Simulation summary

Task: estimate the r2SCAN meta-GGA result for FeYSr3N4 [P21/m].
Answer: formation energy per atom -1.0 eV/atom

Task: estimate the r2SCAN meta-GGA result for Mo3BN5 [Pbam].
Answer: cell volume per atom 10 Å³/atom

Task: estimate the r2SCAN+rVV10 result for HgAuNa2SbTe [P-6m2].
Answer: magnetic moment per atom 0.0 μB per atom

Q: What does r2SCAN+U give for the (0 1 0) surface plane of CaFeO5As [P212121]?
A: The ionization potential (IP) is 7.4 eV.

Q: What does r2SCAN+rVV10 give for CdCuSi3As5 [Cc]?
A: The density ρ is 4.87 g/cm³, the decomposition energy (negative if stable) is 14 meV atom⁻¹ and the cohesive energy is 3.64 eV/atom.

Q: What does r2SCAN meta-GGA give for the (0 1 3) surface plane of GaMnSi [Pnma] (non-spin-polarized)?
A: The specific surface energy is 2.0 J/m2.

Task: estimate the r2SCAN+rVV10 result for the (42-3) surface of Mg3In4Te9 [C2].
Answer: specific surface energy 0.5 J/m2

Q: What does r2SCAN+rVV10 give for Mn2InTiTe5 [P3]?
A: The largest local moment is 4.30 μ_B, the net magnetization is 0.00 T, the magnitude of the spin polarization at the Fermi level is 1 % and the ferromagnetic stabilization energy relative to the lowest competing magnetic order is -233 meV per magnetic atom.

Q: What does r2SCAN meta-GGA give for the (011) surface of Mn9FeZnAl4B10 [Amm2]?
A: The specific surface energy is 2.4 J/m2.

Task: estimate the r2SCAN+U result for La2Cr2O5 [P42/m].
Answer: rigidity modulus 55 GPa and E-modulus 145 GPa

Q: What does r2SCAN meta-GGA give for Zr7B3 [Cmcm]?
A: The density ρ is 6.39 g/cm³, the decomposition energy (negative if stable) is 83 meV atom⁻¹, the cohesive energy is 6.24 eV/atom and the density of states at the Fermi energy is 0.95 per eV per atom.

Q: What does DFT (PBEsol) give for Fe5SiB2 [I4/mcm]?
A: The bulk modulus K is 216 GPa.